First-principles data

At the DFT-r2SCAN level, NbZr2Mg3N6 [C2/m] (remark: metallic, and in good metals electrons carry most of the heat) shows a B/G ratio of 1.40, a v_l of 8.51 km s⁻¹, a transverse acoustic velocity of 5.14 km s⁻¹, a mean sound velocity v_m of 5.68 km s⁻¹, a Θ_D of 759 K and a κ_ph,min of 2.1 W/m-K.

According to DFT-HSE06, Mn2CsP6O18 [P-1] has a magnitude of the largest Mn magnetic moment within atomic spheres of 4.25 μ_B.

According to DFT-r2SCAN, Sn2AuPdLa [P21/m] has an unscreened plasma energy of the conduction electrons of 4.27 eV, a smallest eigenvalue of the unscreened plasma frequency tensor of 3.72 eV, an energy of the lowest-lying plasmon of 12.21 eV, a localized surface plasmon resonance quality factor −ε_1/ε_2 at 633 nm of 0.16, a percentage of solar radiation absorbed by an opaque slab of 41 % and a daylight transmittance of a 10 nm film of 28 %.

According to r2SCAN+rVV10, C9H18N2O3S [P-1] has a conduction-band effective mass of 3.30 mₑ.

According to r2SCAN+rVV10, C20H13ClS [P-1] has a conduction-band effective mass of 2.90 mₑ.

According to r2SCAN+rVV10, PuLaNI2Br [C2/m] has a magnetic moment per atom of 0.00 Bohr magnetons per atom.

According to DFT-r2SCAN, EuGe2 [Cmmm] has a shortest Ge–Ge bond length of 2.49 Å and a d_NN(Eu–Ge) of 3.19 Å.

At the DFT-r2SCAN level, SnLi [P2/m] shows a density of states at the Fermi level with spin-orbit coupling of 0.26 per eV per atom.